DFT results

At the r²SCAN level, NiSnSb (space group R-3m) shows a lattice parameter a of 4.524 Å, a lattice constant c of 21.14 Å, a density ρ of 7.955 g cm⁻³, an average nearest-neighbour interatomic distance of 2.670 Å and a minimum distance between any two atoms of 2.657 Å.

According to r²SCAN+SOC, P_{S} (6-fold site) in Ca3Sc3ZnS8 (space group R-3m) (on 1 of 16 sublattice sites) (remark: doubtful: it includes the strain energy of another functional's geometry) has a substitution energy E_sub of 1.3 eV.

At the r²SCAN level, Sr3Ca3SnS8 (space group R-3m) shows a calculated widest band gap in the vicinity of the Fermi level of 1.507 eV and a calculated energy gap between occupied and unoccupied states of 1.507 eV.

At the LDA level, Cu4SiGeS6 (space group P1) (remark: doubtful: it includes the strain energy of another functional's geometry) shows a ΔE_mix vs. Cc Cu2SiS3 and Cc Cu2GeS3 of -0.102 meV atom⁻¹.

At the GGA-PBEsol level, a (10-10) slab of Ca3AuIn3Ge2 (space group P-62m) (12.7 Å slab) shows a workfunction of 3.2 eV.

At the MS-PBEl level, Vac_{Zn}⁰ (site 2 of 2) in CdZn2Te3 (space group C222_1) (24-atom supercell, referenced to the pure elements) (remark: doubtful: it includes the strain energy of another functional's geometry) shows a formation energy E_f of 2.4 eV.

According to HSE, ScRhCu2 (space group I4/mmm) has a density of states within about 0.2 eV of the Fermi energy of 0.252 states/eV per atom and a Fermi-surface average of v_F of 6.294 10⁵ m/s.

According to MACE-MPA-0 (machine-learned potential), Y4Zr2As5P (space group Cm) has a Hill shear modulus of 59.78 GPa, an E_Hill of 147.2 GPa, a highest Γ-point phonon frequency of the simulation cell of 280.0 cm^-1, a Voigt-Reuss-Hill Poisson ratio ν_VRH of 0.231, an isotropic aggregate V_P of 5.451 km/s and an aggregate shear-wave velocity V_S of 3.224 km/s.

According to GGA-PBEsol, Vac_{Cu}⁰ in ZrCuGa (space group F-43m) (supercell of 48 atoms) has a density of states within about 0.4 eV of the Fermi energy of 0.395 states/eV per atom.

According to r²SCAN, Sn substituting for Bi (site 2 of 2) in IrBi2O6 (space group Pc) (25% Sn) has an average of the 6 shortest interatomic distances from the doping site of 2.078 Å and a volume change per atom of 0.734 %.

At the r²SCAN level, Ba6Mg6As5PH6 (space group P31m) shows a conduction-band effective mass of 0.39 mₑ.

At the r²SCAN level, WSTe (space group F-43m) shows a density of states within about 0.4 eV of the Fermi energy of 0.640 states/eV per atom.